{"formula": "Al4Te2SeS", "sg": "P3m1, No. 156", "case": "(0001) biaxial strain, ε∥ = +1.6%, ε⊥ = 0", "xc": "PBE+D3(BJ)", "remark": "doubtful", "orientationally averaged electronic relative permittivity εr,∞": 7.541}